First-principles data

According to DFT-r2SCAN, MgPd4Au3 in No. 139 has an E_f of -0.33 eV atom⁻¹.

According to the Bethe-Salpeter equation (on r²SCAN's bands, from G0W0's gap), SrSbO3 in No. 148 (gap: G0W0) has a computed lowest dipole-allowed excitonic transition energy (using the G_0W_0 gap) of 3.05 eV.

According to DFT-r2SCAN, PrCu2Ga3 in No. 191 has a bulk modulus of 99 GPa.

At the DFT-r2SCAN level, a LaZn10Al(211) slab in No. 141 shows a γ_surf of 1.10 J/m^2.

According to DFT-HSE06, Cs4CdIn2Si20 in No. 131 has an E_f of -0.03 eV atom⁻¹.

According to HSEsol, Tl2BaHfTe4 in No. 121 has an ε∞ of 8.45, a lowest optical phonon frequency at Γ of 24 cm⁻¹ and a highest phonon frequency at Γ with the non-analytical term correction of 197 cm⁻¹.

At the r²SCAN+rVV10 level, NbF4 in I4/mmm (temperature: 300) (remark: without scattering by spins) shows a lattice thermal conductivity along the most conductive direction at 300 K (BTE, r2SCAN) of 5.67 W m-1 K-1, a r2SCAN-BTE orientationally averaged lattice thermal conductivity at 300 K in the isotopically pure limit of 4.38 W m-1 K-1, a BTE-calculated LTC along the a axis at 300 K using r2SCAN of 5.67 W m-1 K-1, a lattice thermal conductivity along the b axis at 300 K (BTE, r2SCAN) of 5.67 W m-1 K-1 and a lattice thermal conductivity along the c axis at 300 K (BTE, r2SCAN) of 1.79 W m-1 K-1.

According to r²SCAN+D4, with independent particles, niobium(IV) selenide in No. 166 has an imaginary refractive index k of the film at 248 nm of 2.13 and a n_film(248 nm) of 2.80.

According to DFT-r2SCAN, a Nb12RhGe3(111) slab in No. 202 has a work function of 3.82 eV.

According to DFT-HSE06, Ba2ZnTeO6 in No. 225 has a V/N of 13.5 Å3/atom.

According to ensemble Monte Carlo (on r²SCAN's valleys corrected by HSE06), NaInP in No. 12 (bands: hse06, direction: fastest, kelvin: 300, field: 100, length: 50) (remark: with couplings borrowed from higher states) has a μe along the field (Monte Carlo) of 250 cm2/V·s.

At the DFT-HSE06 level, TlBa3N3 in P63/m shows a computed Eg of 1.14 eV.